First-principles data

* Ta substituting for Si at the (113) twin boundary in C54 TiSi2, substituting for Si 2.0 Å from the boundary plane, one solute atom per 0.72 nm², with a the shortest axis and c the longest: r²SCAN (remark: not checked against measurements; the solute relaxes over 1 Å off that site) segregation energy from a substitutional site in bulk TiSi2 (negative if bound) -1.10 eV
* Ta in place of Ti at the coincidence-lattice heterointerface of C54 TiSi$_{2}$(001) and Si-terminated 3C-SiC(111), Ti-site substitution at 1.2 Å from the interface plane, 0.59 nm² of interface per solute atom, supercell of 3:7 surface unit cells, rotated 10.7°, strain on SiC 1.6% and 1%, cell setting with a shortest and c longest: r²SCAN (remark: not checked against measurements; an idealized interface, with no sites tried inside the SiC) segregation energy from a substitutional site in bulk TiSi2 (negative if bound) 0.34 eV
* Si→Cl substitution at the coincident-site-lattice interface of C54 TiSi$_{2}$(001) and body-centered cubic Ta(110), 1 solute atom per 1.18 nm², 6:15 surface cell match, 10.7° rotation, Ta strained by 1.6% and 0.2%, a < b < c setting: PBEsol (remark: not checked against measurements; an idealized interface, with no sites tried inside the Ta) segregation energy from a substitutional site in bulk TiSi2 (negative if bound) (most stable site) -0.84 eV
* C54 TiSi$_{2}$(001)/TiN(111) (N-terminated) coincidence interface with Ti at a substitutional Si site, one antisite atom in 1.38 nm², cells matched 7:19 at the surfaces, in-plane twist 4.2°, TiN strains -3.1% and -3.6%, abc setting ordered shortest to longest: RPBE (remark: not checked against measurements; an idealized interface, with no sites tried inside the TiN) segregation energy from a substitutional site in bulk TiSi2 (negative if bound) (most stable site) -3.31 eV
* substitutional Cl on a Si site at the C54 TiSi$_{2}$(001)/N-terminated wurtzite AlN(000$\bar{1}$) coincidence interface, substituting on the most open Si site, one solute atom per 0.79 nm², matched at 4:9 surface cells, rotated by 0.1°, AlN strained by 2.5% and 1.9%, with a the shortest axis and c the longest: r²SCAN (remark: not checked against measurements; an idealized interface, with no sites tried inside the AlN) segregation energy from a substitutional site in bulk TiSi2 (negative if bound) -1.29 eV